First-principles data

* the gas-phase dissociative ionization e⁻ + SiF2BrI → SiF2Br + I⁺ + 2 e⁻: r2SCAN-D4//ωB97X-D3(BJ) (remark: not checked against measurements) 0 K thermochemical threshold energy 13.53 eV
* ion-pair process e⁻ + Pt(CO)₄ → [Pt(CO)₃]⁻ + [CO]⁺ + e⁻ (gas phase): r2SCAN-D4//ωB97X-D3(BJ) (remark: not checked against measurements) 0 K thermochemical threshold energy 13.03 eV
* low-density amorphous InGaZnO₄ (5.24 g/cm³), O atom (neighbours Ga at 1.89 Å (which has 4 O), In at 2.12 Å (3 O), In at 2.15 Å (5 O); 3.39 Å from the defect) at an O vacancy (charge 0; the missing O was bonded to 2 In and 2 Zn; nearest metals In at 1.5 Å, Zn at 2.3 Å, In at 2.3 Å, Zn at 3.3 Å and Ga at 3.4 Å): LAK on r2SCAN geometries (remark: such values missed their lab check; a learned potential made the glass) nuclear quadrupole coupling constant C_Q of ¹⁷O 2.45 MHz, quadrupolar asymmetry 0.34
* oxygen vacancy (V_O) close to the interface between amorphous SiO₂ and amorphous InGaZnO₄ (model 2), 5.4 Å into the amorphous SiO2 from interface 1, total charge 0, reaction: Si-Si + H2S → Si-SH + H-Si: HISS (remark: one path at one site in one model; an end point may not be fully relaxed; not checked against measurements) EIS − E(site⁰) − E(H₂S, gas) 0.30 eV, ETS − E(site⁰) − E(H₂S, gas) 2.72 eV, relative energy of the final state (zero: separated neutral site and H₂S gas molecule) 0.78 eV
* surface reaction N₂O_ads → N₂_ads + O_ads on single-crystal Co(0001): harmonic transition-state theory on rev-vdW-DF2 (remark: this method missed its lab check on barriers) decadic logarithm of the forward rate coefficient in s⁻¹ at 200 °C 12.1, decadic logarithm of the forward rate coefficient in s⁻¹ at 300 °C 12.2, decadic logarithm of the forward rate coefficient in s⁻¹ at 400 °C 12.2, log10(k_rev/s⁻¹) at 300 °C, per site at unit coverages -12.9, log10 of the reactive uptake coefficient per gas-surface collision at T = 300 °C 0.0
* HfO2 in Pca21, Mn migration by the interstitial mechanism, path: the lowest for long-range travel along one line, charge +3: r2SCAN meta-GGA (remark: depends on the cell's size; the supercell may bias an open shell's anisotropy; not checked against measurements) migration energy Em at ΔV/V0 = -1.5% (hydrostatic) 2.571 eV, migration energy Em at ΔV/V0 = +1.5% (hydrostatic) 2.307 eV, Em at -2% biaxial (001) in-plane strain 2.578 eV, Em at +2% biaxial (001) in-plane strain 2.257 eV, activation energy for migration with uniaxial stress along [100] giving -1% strain 2.516 eV, activation energy for migration with uniaxial stress along [100] giving +1% strain 2.347 eV
* hydroxylated monoclinic ZrO₂(1̄11) surface (4.5 bridging OH/nm²), surface Zr atom (bonded to 6 O, and to O of the adsorbate; 1.7 Å below the adsorbate-free surface's top heavy atom; one of 2 alike) beside the adsorbed product of the step OH* + CF3COOH → O2CCF3* + H2O, coverage = 0.75/nm2: HSE06 ΔSCF on r2SCAN+rVV10 geometries (remark: its lab check passed, but had no case like this; the product may have lower forms; less sure for a transition metal in a compound) Zr 3d5/2 BE shift from the substrate signal 0.15 eV
* Pt₃In₇ in Im3̄m, r2SCAN-relaxed structure: LAK ρλ at constant λ 21.4 ×10⁻¹⁶ Ω m²
* F interstitial in amorphous In-Ga-Zn-O (In:Ga:Zn = 1:2:1), electron chemical potential at the CBM, ½F₂ as the reservoir: r2SCAN meta-GGA (remark: a learned potential made the glass; not checked against measurements) σ(E_f) over sites, q = -1 0.20 eV
* cobalt monosilicide in P2₁3, freestanding 0.42-nm-diameter nanowire oriented along the [111] direction, 10 atoms/cell, cell formula Co₅Si₅: PBEsol on rescaled r2SCAN geometries (remark: partly reconstructed from the ideal cut; a lower magnetic state may have been missed) maximum atomic magnetic moment 1.44 μB, minimum local magnetic moment (negative if antiparallel to the largest) -0.37 μB, signed sum of atomic magnetic moments in the 10-atom cell 1.97 μB
* 4H-SiC:Ga (P63mc, [Ga] = 3.0×10²¹ cm⁻³, 6.25% of C sites), periodic array of neutral dopants, site beside 4 Si (hexagonal), at the undoped r2SCAN lattice, site symmetry 3m: r2SCAN meta-GGA (remark: not checked against measurements; another form is close in energy, and other methods may prefer it) lattice strain Δc/c₀ at zero stress 2.411 %, fractional change in lattice spacing normal to c if the supercell were relaxed 1.359 %, relative change in lattice parameter per unit dopant concentration 5.65 Å3, computed strain-induced band-gap shift (dopant lattice strain only) -0.050 eV
* surface reaction CH₃C(CH)CHC(CH₃)CH₂O_ads → CH₃C(C)CHC(CH₃)CH₂O_ads + H_ads on single-crystal Ru(0001): r2SCAN+rVV10//rev-vdW-DF2 (remark: the same calculation in rev-vdW-DF2 missed its lab check) forward barrier Ea,fwd, referenced to the adsorbed reactant 0.21 eV
* Tl substituting for Au at the Σ7 (321)[-111] symmetric tilt grain boundary in fcc Au, one Tl atom per 0.32 nm² of boundary, pulled along its normal at 0 K with the lateral lattice held, 44-site bicrystal 5.1 Å across at its narrowest with boundaries 12 Å apart, strain counted from the clean bicrystal's length, tension positive: r2SCAN meta-GGA (remark: not fully relaxed; a rearranged structure's, as it has already given way in part) normal stress at 15% strain 4.4 GPa
* isolated Mo atom on defective free-standing ML 1T-PtSe₂ (one V_Se, upper Se sublayer): r2SCAN+rVV10 (remark: this method missed its lab check) penetration transition-state energy vs. free atom -1.46 eV, relative energy of the pass-through transition state (zero: Mo atom in its bulk) 4.53 eV, transition-state energy of through-layer migration, adatom on the pristine layer as reference 0.15 eV
* gas-phase dissociation SiHMe(OEt)⁺ → SiHMe + OEt⁺ (rearranged): ωB97M-V//ωB97X-D3(BJ) (remark: not checked against measurements) energy change on dissociation at 0 K 3.64 eV
* Te at the fcc Cu Σ5 (310)[001] symmetric tilt GB, Cu substitutional site, 1.6 Å off the boundary plane, 1 solute/0.81 nm²: r2SCAN meta-GGA (remark: this method missed its lab check) energy of the segregated solute minus that of the solute on a substitutional site in bulk Cu -0.54 eV
* molybdenum hemicarbide in Pbcn, cobalt on the carbon site (Co_C), chemical-potential range limited by precipitation of the pure elements or by vacancies forming spontaneously, without other compounds as competing phases: r2SCAN meta-GGA (remark: not checked against measurements) dissolution energy of Co from bulk Co (Mo-rich) 3.54 eV, dissolution energy of Co from bulk Co (C-rich) 4.05 eV
* Si₂₈B₆P₄O₇₅ glass (a borophosphosilicate with Si, B and P in the atomic proportions 14:3:2), one He atom: PBE0-D3(BJ) on r2SCAN+rVV10 geometries (remark: not checked against measurements; the glass is a bond-switching model) median of ETS − E_gas for permeation over 5 cells (TS: highest point of the easiest path through the glass, gas: free-gas reference state) 0.18 eV, median diffusion activation energy ED (5 cells, maximum along the most favourable pathway through the glass, measured from the most stable site) 0.23 eV
* tetragonal (P42/nmc) Hf0.5Zr0.5O2 with S on 6.25% of the anion sites, relaxed lattice parameters and positions (zero stress), one Hf₁₆Zr₁₆O₆₀S₄ SQS, no configurational averaging: DFT-LDA (remark: the same calculation in r2SCAN+rVV10 missed its lab check; the tetragonal cell is distorted, and is tetragonal only on average) tr(ε^S)/3 (static, relative) 31.6, lowest principal clamped static permittivity ε^S 22.1, intermediate principal static dielectric constant at constant strain 35.6, largest principal static relative permittivity ε^S 37.2
* the gas-phase dissociative ionization e⁻ + SiF3(NEtMe) → SiF2(NEtMe)⁺ + F + 2 e⁻: CCSD(T)//ωB97X-D3(BJ) (remark: not checked against measurements) 0 K thermochemical threshold energy 14.02 eV
* the reaction SiFCH3* → CH3* + SiF* on Si-terminated IrSi(011) (axes b < a < c): rev-vdW-DF2 (remark: this method missed its lab check) forward barrier Ea,fwd, referenced to the adsorbed reactant 0.90 eV
* reaction Hdmap* → dmap* + H* on Ni/Si-terminated NiSi(111), Hdmap: 1-dimethylamino-2-propanol, dmap: 1-dimethylamino-2-propoxide: rev-vdW-DF2 O-H bond length in the transition state (breaking bond) 1.27 Å, magnitude of the imaginary frequency at the transition state in the rigid-slab approximation 1257 1/cm, q_Bader(ads) at the TS -0.50 e, zero-point energy contribution to the forward activation barrier -0.16 eV
* Zr(NEtMe)4 adsorbed on bare W(110), coverage 0.67 per nm², intact: rev-vdW-DF2 (remark: the same calculation in r2SCAN+rVV10 missed its lab check) ΔE_ads (negative means binding) -3.49 eV
* amorphous In-Zn oxide (In:Zn = 1:5), In atom (neighbours O at 2.16, 2.16, 2.19, 2.22, 2.24 and 2.31 Å; nearest metal Zn at 3.06 Å; 3.88 Å from the defect) at interstitial H (charge 0; as H on metal; nearest metals Zn at 1.7 Å, Zn at 1.7 Å, In at 2.8 Å, Zn at 3.0 Å and In at 3.0 Å): LAK on r2SCAN geometries (remark: a learned potential made the glass; the structure isn't a minimum in HSE06; this form is never the stable one in HSE06) local s spin magnetization inside the PAW sphere -0.002 electrons, p-electron spin moment of the atom within its PAW sphere -0.002 electrons, d component of the site-projected spin magnetisation (PAW sphere) 0.000 electrons
* aqueous cleavage of the Si-O bond of Si(OH)3-OC2H5 (a cluster model of deposited SiO2) by HF2⁻, plus 3 explicit H2O, etchant conc. 1 M, proceeding associatively: ωB97M-V/SMD//B3LYP-D4 (remark: this method missed its lab check; the change with temperature is unreliable) ΔG‡ at 80 °C (maximum rise in G from the reactants or any prior minimum) 59.8 kJ mol⁻¹, log10 of the per-bond transition state theory rate in s⁻¹ at 80 °C in 1 M etchant 4.0
* C5H4Et adsorbed on Ir(111), surface cell area 1.03 nm²: r2SCAN+rVV10//rev-vdW-DF2 (remark: not checked against measurements) adsorbate formation energy averaged over the layer, 1.0 nm⁻², with chemical potentials set by CH₄(g) and H₂(g) 5.16 eV, adsorbate formation energy averaged over the layer, 1.9 nm⁻², with chemical potentials set by CH₄(g) and H₂(g) 5.38 eV, adsorbate formation energy averaged over the layer, 2.9 nm⁻², with chemical potentials set by CH₄(g) and H₂(g) 5.69 eV
* the reaction Ir(C2H4)2Cp(g) + 3/2 Al(CH3)2Cl(g) → IrAl(s) + 1/2 AlCl3(g) + CpH(g) + 2 C2H4(g) + 3/2 C2H2(g) + 5/2 H2(g): r2SCAN+rVV10//rev-vdW-DF2 (remark: this method missed its lab check, putting depositions too far uphill) electronic reaction energy ΔEr 3.49 eV, reaction free energy at 200 °C with each gas at 1 bar -0.12 eV, reaction free energy at 300 °C with each gas at 1 bar -0.74 eV, reaction free energy at 400 °C with each gas at 1 bar -1.36 eV
* amorphous 4:2:3 indium-gallium-zinc oxide, O atom (bonded to 2 In, 1 Ga and 1 Zn; 3.03 Å from the defect) at interstitial H (charge -1; as H on metal; nearest metals In at 1.8 Å, Ga at 2.3 Å, Ga at 2.7 Å, Zn at 2.8 Å and Zn at 3.0 Å): HSE06 on r2SCAN geometries (remark: such values missed their lab check; a learned potential made the glass; usually not the lowest form at this charge) nuclear quadrupole coupling constant C_Q of ¹⁷O 2.36 MHz
* elemental silicon in Fd3̄m, C_Si at the 30° Shockley partial, Burgers vector 1/6⟨112⟩, line along ⟨110⟩, glide plane (111), core structure: glide set, with its core atoms paired along the line, one defect per 15.4 Å of line: r2SCAN meta-GGA nearest-neighbor distance of C at the dislocation core, charge state 0 1.96 Å, Löwdin charge on C at the dislocation core in charge state 0 -0.80 e, distance of the lowest-energy site from the dislocation core centre, charge state 0 4.0 Å, excess Voronoi cell volume in the defect-free core at its preferred segregation site (charge state 0) -5.0 %
* charge-compensated Y/Ga co-doped polar orthorhombic Hf₀.₅Zr₀.₅O₂ (Pca2_1) with Y on 3.12% and Ga on 3.12% of cation sites and vacancies on 1.56% of O sites, σ = 0, one Hf₁₅Zr₁₅YGaO₆₃ SQS supercell, coherent polarization reversal with polar/spacer layer exchange: HSE06 on r2SCAN+rVV10 geometries (remark: not checked against measurements; the band's highest image may be no saddle; may be too low, as this method's own top may lie elsewhere; another path to the same state is lower) switching barrier Eb 50.3 meV per formula unit
* one Ir atom on free-standing monolayer 1T-PtS2 with one S vacancy in the upper face, where it lands from below: r2SCAN+rVV10 Bader effective charge of Ir, positive for electron loss 0.36 e, Hirshfeld spin population of Ir, N↑ − N↓ 0.13 μB, net spin moment 1 μB, d_min(Ir–S) 2.19 Å, d_min(Ir–Pt) 2.64 Å
* fcc Cu(111) / Hf-terminated CuAl2-type Hf2Si(110) junction, listed bottom to top, common cell with 13:3 surface unit cells, peak strain 0.9%, successive crystals' close-packed directions rotated 11°: PBEsol + SOC + Landauer transport (remark: the same calculation in r2SCAN missed its lab check on sharp joins of pure metals; an idealized interface) specific resistance 3.66 fΩ m², electron reflection coefficient R (mean), bottom Cu side incidence 84.5 %, R̄ for electrons incident from the upper Hf₂Si 42.5 %, Landauer conductance per unit area 0.1732 ×10¹⁵ S/m²